First-principles data

formula & system & functional & remark & result \\
\hline
CH$_3$OH adsorbed on the Rh (100) facet & - & r²SCAN+rVV10//rev-vdW-DF2 & the same calculation in rev-vdW-DF2 missed its lab check on binding energies & harmonic free energy of adsorption at 10 Pa (200 °C) 0.33 eV; harmonic free energy of adsorption at 10 Pa (300 °C) 0.55 eV; harmonic free energy of adsorption at 10 Pa (400 °C) 0.77 eV \\
Cu(P(CH3)3)Cp adsorbed on Al/Cu-terminated θ-CuAl2(101) & - & rev-vdW-DF2 & this method missed its lab check on binding energies; a bond is so stretched that an adsorbate may be little more than its pieces; some starts fell apart, so it may be short-lived & harmonic free energy of adsorption at 10 Pa (200 °C) -0.34 eV; harmonic free energy of adsorption at 10 Pa (300 °C) -0.07 eV; harmonic free energy of adsorption at 10 Pa (400 °C) 0.21 eV \\
CH2CF2 adsorbed on Ir(100) & - & rev-vdW-DF2 & this method missed its lab check on binding energies & harmonic free energy of adsorption at 10 Pa (200 °C) -0.37 eV; harmonic free energy of adsorption at 10 Pa (300 °C) -0.11 eV; harmonic free energy of adsorption at 10 Pa (400 °C) 0.15 eV \\
Al(CH3CH(CH2)CH3)2(iPr-amd) adsorbed on Al-terminated NiAl(100) & iPr-amd: N,N'-diisopropylacetamidinate & optB88-vdW//rev-vdW-DF2 & the same calculation in rev-vdW-DF2 missed its lab check on binding energies & harmonic free energy of adsorption at 10 Pa (200 °C) -0.44 eV; harmonic free energy of adsorption at 10 Pa (300 °C) -0.06 eV; harmonic free energy of adsorption at 10 Pa (400 °C) 0.31 eV \\
Hf(N(CH3)2)3Cp adsorbed on Si-terminated HfSi(210) (axes b < c < a) & - & r²SCAN+rVV10//rev-vdW-DF2 & the same calculation in rev-vdW-DF2 missed its lab check on binding energies & harmonic free energy of adsorption at 10 Pa (200 °C) -0.12 eV; harmonic free energy of adsorption at 10 Pa (300 °C) 0.22 eV; harmonic free energy of adsorption at 10 Pa (400 °C) 0.55 eV \\
HfCpCl3 adsorbed on Hf/N-terminated HfN(100) & - & r²SCAN+rVV10//rev-vdW-DF2 & the same calculation in rev-vdW-DF2 missed its lab check on binding energies & harmonic free energy of adsorption at 10 Pa (200 °C) -2.54 eV; harmonic free energy of adsorption at 10 Pa (300 °C) -2.23 eV; harmonic free energy of adsorption at 10 Pa (400 °C) -1.93 eV \\
SiCl$_3$CH$_3$ on the Ni/Si-terminated NiSi(010) surface (b < a < c setting) & - & r²SCAN+rVV10//rev-vdW-DF2 & the same calculation in rev-vdW-DF2 missed its lab check on binding energies & harmonic free energy of adsorption at 10 Pa (200 °C) 0.71 eV; harmonic free energy of adsorption at 10 Pa (300 °C) 0.95 eV; harmonic free energy of adsorption at 10 Pa (400 °C) 1.18 eV \\
Al(CH3CH(CH2)CH3)2(Me-amd) adsorbed on Al-terminated Ni2Al3(10-11) & Me-amd: N,N'-dimethylacetamidinate & r²SCAN+rVV10//rev-vdW-DF2 & the same calculation in rev-vdW-DF2 missed its lab check on binding energies & harmonic free energy of adsorption at 10 Pa (200 °C) -0.74 eV; harmonic free energy of adsorption at 10 Pa (300 °C) -0.37 eV; harmonic free energy of adsorption at 10 Pa (400 °C) -0.01 eV \\
Al(iPr-amd)(C2H5)2 adsorbed on Al/Cu-terminated η2-CuAl(001) (axes b < c < a) & iPr-amd: N,N'-diisopropylacetamidinate & rev-vdW-DF2 & this method missed its lab check on binding energies; some starts fell apart, so it may be short-lived & harmonic free energy of adsorption at 10 Pa (200 °C) 0.56 eV; harmonic free energy of adsorption at 10 Pa (300 °C) 0.94 eV; harmonic free energy of adsorption at 10 Pa (400 °C) 1.32 eV \\
AlBr(N(CH$_3$)$_2$)2 adsorbed on the Al-terminated (110) surface of D0₂₃ ZrAl$_3$ & - & r²SCAN+rVV10//rev-vdW-DF2 & the same calculation in rev-vdW-DF2 missed its lab check on binding energies & harmonic free energy of adsorption at 10 Pa (200 °C) -1.62 eV; harmonic free energy of adsorption at 10 Pa (300 °C) -1.30 eV; harmonic free energy of adsorption at 10 Pa (400 °C) -0.98 eV \\
MoO$_2$Br$_2$ on Si-terminated Mo$_5$Si$_3$(110) & - & RPBE//rev-vdW-DF2 & the same calculation in rev-vdW-DF2 missed its lab check on binding energies & harmonic free energy of adsorption at 10 Pa (200 °C) 0.57 eV; harmonic free energy of adsorption at 10 Pa (300 °C) 0.87 eV; harmonic free energy of adsorption at 10 Pa (400 °C) 1.18 eV \\
AlH(CH3)2 adsorbed on Al/Ru-terminated RuAl(110) & - & RPBE//rev-vdW-DF2 & the same calculation in rev-vdW-DF2 missed its lab check on binding energies; some starts fell apart, so it may be short-lived & harmonic free energy of adsorption at 10 Pa (200 °C) -0.62 eV; harmonic free energy of adsorption at 10 Pa (300 °C) -0.35 eV; harmonic free energy of adsorption at 10 Pa (400 °C) -0.09 eV \\
HCHO adsorbed on Si/Ti-terminated Ti5Si3(0001) & - & rev-vdW-DF2 & this method missed its lab check on binding energies; the program warned about an electronic state & harmonic free energy of adsorption at 10 Pa (200 °C) -1.85 eV; harmonic free energy of adsorption at 10 Pa (300 °C) -1.59 eV; harmonic free energy of adsorption at 10 Pa (400 °C) -1.33 eV \\
Al(CH$_{3}$CH(CH$_{2}$)CH$_{3}$)2(Me-amd) on Al/Ir-terminated IrAl(110) & Me-amd: N,N'-dimethylacetamidinate & r²SCAN+rVV10//rev-vdW-DF2 & the same calculation in rev-vdW-DF2 missed its lab check on binding energies & harmonic free energy of adsorption at 10 Pa (400 °C) -0.27 eV \\
SiBr$_3$I adsorbed on the TiSi$_2$ (131) facet terminated by silicon and titanium (C54 structure, a axis shortest, c axis longest) & - & RPBE//rev-vdW-DF2 & the same calculation in rev-vdW-DF2 missed its lab check on binding energies; an adsorbate has partly split; some starts fell apart, so it may be short-lived & harmonic free energy of adsorption at 10 Pa (200 °C) 0.27 eV; harmonic free energy of adsorption at 10 Pa (300 °C) 0.53 eV; harmonic free energy of adsorption at 10 Pa (400 °C) 0.78 eV \\
SiHI$_3$ on the Mo/Si-terminated (110) surface of tetragonal MoSi$_2$ & - & rev-vdW-DF2 & this method missed its lab check on binding energies; some starts fell apart, so it may be short-lived & harmonic free energy of adsorption at 10 Pa (200 °C) -1.70 eV; harmonic free energy of adsorption at 10 Pa (300 °C) -1.42 eV; harmonic free energy of adsorption at 10 Pa (400 °C) -1.15 eV \\
Mo((CH3)3CN)2(N(CH3)2)2 adsorbed on Si-terminated Mo3Si(110) & - & rev-vdW-DF2 & this method missed its lab check on binding energies & harmonic free energy of adsorption at 10 Pa (200 °C) -1.25 eV; harmonic free energy of adsorption at 10 Pa (300 °C) -0.84 eV; harmonic free energy of adsorption at 10 Pa (400 °C) -0.44 eV \\
CH3CH2CCH adsorbed on Co/Si-terminated CoSi2(110) & - & rev-vdW-DF2 & this method missed its lab check on binding energies & harmonic free energy of adsorption at 10 Pa (200 °C) -1.20 eV; harmonic free energy of adsorption at 10 Pa (300 °C) -0.91 eV; harmonic free energy of adsorption at 10 Pa (400 °C) -0.62 eV \\
Zr(CH3)2Cp2 adsorbed on Si-terminated ZrSi2(021) (axes c < a < b) & - & optB88-vdW//rev-vdW-DF2 & the same calculation in rev-vdW-DF2 missed its lab check on binding energies & harmonic free energy of adsorption at 10 Pa (200 °C) 0.19 eV; harmonic free energy of adsorption at 10 Pa (300 °C) 0.49 eV; harmonic free energy of adsorption at 10 Pa (400 °C) 0.78 eV \\